## CoVO4 [Cmmm], +1% biaxial strain in the (010) plane, other dimensions held
RPBE results
near-Fermi-level density of states (DOS, window half-width ≈ 0.2 eV): 0.505 states/eV per atom

## Hf2Ti2CN3 [R3m]
TPSS results
near-Fermi-level density of states (DOS, window half-width ≈ 0.2 eV): 0.358 states/eV per atom

## MoZrTaTe₆, ultrathin sheet
LDA (VWN) results
near-Fermi-level density of states (DOS, window half-width ≈ 0.2 eV): 0.627 states/eV per atom
largest on-site spin moment: 0.000 μB

## Cu₂ZnSnO₄ [P4mm, No. 99], external pressure of 3 GPa
DFT-LDA results
near-Fermi-level density of states (DOS, window half-width ≈ 0.2 eV): 0.299 states/eV per atom

## CsCl-type thorium monoarsenide
DFT (PBEsol) results
near-Fermi-level density of states (DOS, window half-width ≈ 0.2 eV): 0.782 states/eV per atom
Fermi velocity averaged over the Fermi surface: 4.790 10⁵ m/s

## TaWMoSi₆ [Cm, No. 8], under +3% shear between [100] and [010]
DFT-LDA results
near-Fermi-level density of states (DOS, window half-width ≈ 0.2 eV): 0.244 states/eV per atom
elastic strain energy: 8.094 meV per atom
shear stress: 6.416 GPa

## Zn₃SiTe [Pmmm, No. 47]
WC results
near-Fermi-level density of states (DOS, window half-width ≈ 0.2 eV): 0.280 states/eV per atom

## CaHgSb [P-62m, No. 189]
DFT (PBEsol) results
near-Fermi-level density of states (DOS, window half-width ≈ 0.2 eV): 0.347 states/eV per atom

## NbCoSi [P-62m, No. 189], under +1.12% shear between [0001] and [1-100]
r2SCAN meta-GGA results
near-Fermi-level density of states (DOS, window half-width ≈ 0.2 eV): 0.753 states/eV per atom
elastic strain energy: 0.808 meV per atom
shear stress: 1.743 GPa

## CoTa₂ [Fm-3m, No. 225], in the CoCu₂ lattice
SCAN results
near-Fermi-level density of states (DOS, window half-width ≈ 0.2 eV): 0.686 states/eV per atom
Fermi velocity averaged over the Fermi surface: 4.888 10⁵ m/s
electron spin polarization in an energy window around EF: 23.35 %
largest on-site spin moment: 0.691 μB

## WGeO₄ [P4/mmm, No. 123]
r2SCAN meta-GGA results
near-Fermi-level density of states (DOS, window half-width ≈ 0.2 eV): 0.542 states/eV per atom

## ZnPdAl₂ [Fm-3m, No. 225]
DFT (PBE) results
near-Fermi-level density of states (DOS, window half-width ≈ 0.2 eV): 0.496 states/eV per atom
Fermi velocity averaged over the Fermi surface: 7.376 10⁵ m/s

## aluminum
DFT (PBEsol) results
near-Fermi-level density of states (DOS, window half-width ≈ 0.2 eV): 0.403 states/eV per atom
Fermi velocity averaged over the Fermi surface: 14.49 10⁵ m/s

## hcp Ag [P63/mmc], -1% biaxial strain in the (0001) plane
DFT-LDA results
near-Fermi-level density of states (DOS, window half-width ≈ 0.2 eV): 0.286 states/eV per atom
Fermi velocity averaged over the Fermi surface: 13.02 10⁵ m/s
half-trace of the in-plane stress tensor (compression negative): -2.506 GPa

## LaAgSb₂ [P4/nmm, No. 129]
DFT-LDA results
remark: doubtful
near-Fermi-level density of states (DOS, window half-width ≈ 0.2 eV): 0.260 states/eV per atom

## Sr2N [R-3m], +0.8% uniaxial strain along [0001]
PW91 results
near-Fermi-level density of states (DOS, window half-width ≈ 0.2 eV): 0.324 states/eV per atom
Fermi velocity averaged over the Fermi surface: 4.656 10⁵ m/s
elastic strain energy: 0.175 meV per atom
tension-positive uniaxial stress: 0.324 GPa

## L12 MgAg₃
PBE+SOC results
near-Fermi-level density of states (DOS, window half-width ≈ 0.2 eV): 0.290 states/eV per atom
Fermi velocity averaged over the Fermi surface: 12.19 10⁵ m/s

## Si₂HfMo₂N₅ [R3m, No. 160], in the Si₂VMo₂N₅ lattice
DFT (PBEsol) results
near-Fermi-level density of states (DOS, window half-width ≈ 0.2 eV): 0.306 states/eV per atom

## PtAgCuAl [Pmmm, No. 47], uniaxially strained by +1.2% along [001]
DFT (PBEsol) results
near-Fermi-level density of states (DOS, window half-width ≈ 0.2 eV): 0.372 states/eV per atom

## Hg₃Se₂Te [P-3m1, No. 164], in the Pb₃Se₂Te lattice
r2SCAN meta-GGA results
near-Fermi-level density of states (DOS, window half-width ≈ 0.2 eV): 0.613 states/eV per atom

## Li₂PdAl [F-43m, No. 216]
DFT (PBEsol) results
near-Fermi-level density of states (DOS, window half-width ≈ 0.2 eV): 0.367 states/eV per atom
Fermi velocity averaged over the Fermi surface: 8.446 10⁵ m/s

## Mn₂NBr [R-3m, No. 166]
DFT (PBEsol) results
remark: not the ground state
near-Fermi-level density of states (DOS, window half-width ≈ 0.2 eV): 0.620 states/eV per atom
Fermi velocity averaged over the Fermi surface: 2.606 10⁵ m/s
electron spin polarization in an energy window around EF: -3.47 %
largest on-site spin moment: 2.579 μB

## TiHfCSi [R3m, No. 160], external pressure of 6 GPa
r2SCAN meta-GGA results
near-Fermi-level density of states (DOS, window half-width ≈ 0.2 eV): 0.353 states/eV per atom
Fermi velocity averaged over the Fermi surface: 5.424 10⁵ m/s

## TaNbRe₂ [C2/m, No. 12]
DFT-LDA results
near-Fermi-level density of states (DOS, window half-width ≈ 0.2 eV): 0.584 states/eV per atom
Fermi velocity averaged over the Fermi surface: 6.135 10⁵ m/s